Calculated properties

## HfV3O8 (Pmmm), Bi substituting for V (site 1 of 3), 1 in 9
DFT (PBEsol) results
mean density of states in a window of roughly ±0.4 eV centred on EF: 0.445 states/eV per atom
spin polarization ratio near the Fermi energy: 91.43 %
net magnetic moment of the simulation cell (spin only): 7 Bohr magnetons
largest local magnetic moment (spin contribution): 0.995 Bohr magnetons

## PdNi2Ge4 (R-3m, no. 166), neutral Ge monovacancy (10-fold site), 28-atom cell
N12 results
mean density of states in a window of roughly ±0.4 eV centred on EF: 0.371 states/eV per atom

## L12 VPd3, Lu at the Pd position, 1 in 24
DFT (PBEsol) results
mean density of states in a window of roughly ±0.4 eV centred on EF: 1.021 states/eV per atom
spin polarization ratio near the Fermi energy: 72.79 %
net magnetic moment of the simulation cell (spin only): 12.37 Bohr magnetons
largest local magnetic moment (spin contribution): 1.465 Bohr magnetons

## ScZrTe (P4/nmm), Hf substituting for Sc, 1 in 8
hybrid DFT (HSE06) results
mean density of states in a window of roughly ±0.4 eV centred on EF: 0.509 states/eV per atom

## Ti3Cu4 (I4/mmm), Cd substituting for Ti (10-fold site), 1 in 15
DFT (r2SCAN) results
mean density of states in a window of roughly ±0.4 eV centred on EF: 0.496 states/eV per atom
spin polarization ratio near the Fermi energy: 1.17 %
net magnetic moment of the simulation cell (spin only): 0.931 Bohr magnetons
largest local magnetic moment (spin contribution): 0.199 Bohr magnetons

## Zr3Co2RhCu3Si6 (F222, no. 22)
BEEF-vdW results
mean density of states in a window of roughly ±0.4 eV centred on EF: 0.612 states/eV per atom

## Sr5Si2As (I4/mcm, no. 140), neutral Sr monovacancy (8-fold site), 32-atom cell
DFT (r2SCAN) results
mean density of states in a window of roughly ±0.4 eV centred on EF: 0.402 states/eV per atom

## TaIrCoAl (P4mm, no. 99), neutral Al monovacancy, 32-atom cell
TASK results
mean density of states in a window of roughly ±0.4 eV centred on EF: 0.633 states/eV per atom

## Fe5Ge (P-3m1, no. 164)
DFT (PBEsol) results
mean density of states in a window of roughly ±0.4 eV centred on EF: 0.851 states/eV per atom
spin polarization ratio near the Fermi energy: -7.88 %
largest local magnetic moment (spin contribution): 2.412 Bohr magnetons

## Sr5As3 (P63/mcm), Ba substituting for Sr (3-fold site), 1 in 20
DFT (PBEsol) results
mean density of states in a window of roughly ±0.4 eV centred on EF: 0.276 states/eV per atom

## Ti2TaCu6 (P6/mmm, no. 191)
LDA (VWN) results
mean density of states in a window of roughly ±0.4 eV centred on EF: 0.558 states/eV per atom

## Nb4InGaB2 (P-6m2, no. 187), Pb at the In position, 1 in 4
DFT (PBEsol) results
mean density of states in a window of roughly ±0.4 eV centred on EF: 0.335 states/eV per atom